First-principles data

Sc$_{2}$O$_{2}$S(0001) (P6$_{3}$/mmc)/CrGeTe$_{3}$(0001) (R$\bar{3}$) interface / r2SCAN+rVV10 / work of separation W$_{sep}$: 0.30 J/m² / smallest cross-interface atomic separation: 3.38 Å / interface dipole (ID): 0.14 eV
C54-type TiSi$_{2}$(001) covered by Y(0001) / r2SCAN+rVV10 (remark: this method failed its lab check) / work of separation W$_{sep}$: 2.95 J/m² / adhesion work (no more than twice the surface energy of the metal): 2.42 J/m² / contact angle θ: 0 degrees
Hf(10$\bar{1}$1) (P6$_{3}$/mmc) on top of BaTiO$_{3}$(11$\bar{2}$0) (R3m) / r2SCAN+rVV10 with HSE06 band edges (remark: this method failed a lab check: a barrier's change between two metals on one substrate) / Schottky barrier Φ$_{n}$: 0.19 eV / Schottky barrier Φ$_{p}$: 3.48 eV
ZrCr$_{2}$/Ge(110) interface / r2SCAN / interface energy per unit area: -0.17 J/m²
In0.625Al0.25Ga0.125As/In0.625Ga0.375As on InAs0.0625P0.9375(110) / HSE06+SOC / conduction band offset E$_{c}$(In$_{0.625}$Ga$_{0.375}$As) − E$_{c}$(In$_{0.625}$Al$_{0.25}$Ga$_{0.125}$As): -0.267 eV / valence band offset E$_{v}$(In$_{0.625}$Al$_{0.25}$Ga$_{0.125}$As) − E$_{v}$(In$_{0.625}$Ga$_{0.375}$As): -0.125 eV / computed band gap E$_{g}$ of In$_{0.625}$Al$_{0.25}$Ga$_{0.125}$As: 0.936 eV / computed band gap E$_{g}$ of In$_{0.625}$Ga$_{0.375}$As: 0.543 eV
amorphous SiO$_{2}$/largely crystalline HfO$_{2}$ with a layer of Na-Ta oxide containing 75% Na and 25% Ta / r2SCAN with HSE06's opening (remark: a learned potential made the glass) / computed band gap E$_{g}$ of the slab: 4.646 eV
BeAu/GaN(10$\bar{1}$0) interface / r2SCAN / interface energy per unit area: 0.54 J/m²
largely disordered OsZr/a-ZrO$_{2}$, interfacial oxygen 7 nm⁻² / r2SCAN (remark: a learned potential made the glass) / work function of the metal surface exposed by separating the interface: 4.120 eV